First-principles data

1. RuAsO4 (I4_1md, #109): PBEsol+DMFT largest long-lived d-shell local moment in the paramagnetic state 0.803 Bohr magnetons, instantaneous d-shell moment (maximum over sites) 1.468 Bohr magnetons